Within r²SCAN+rVV10, monoclinic Bi2PdBa4Sb2 (space group No. 12) is found to have a heat of formation of -1.0 eV/atom.

Rb4RaCl6 (space group Cmcm) was studied in r²SCAN+rVV10, where its heat of formation equals -2.4 eV/atom.

trigonal MoW4V (space group No. 164) was studied in r2SCAN, where its heat of formation equals -0.1 eV/atom.

orthorhombic Co2Te3O10Se (space group No. 62) was studied in r²SCAN+U, where its heat of formation equals -1.2 eV/atom.

Within r2SCAN, trigonal Sn2Zr3HfN2 (space group No. 156) is found to have a heat of formation of -1.2 eV/atom.

Within r2SCAN, cubic InAuPdNi (space group No. 216) is found to have a heat of formation of -0.2 eV/atom.

Within r²SCAN+U, cubic Mn3MgCu2O8 (space group No. 212) is found to have a heat of formation of -1.8 eV/atom.

K3GdBr6 (space group C2) was studied in r²SCAN+rVV10, where its heat of formation equals -2.0 eV/atom.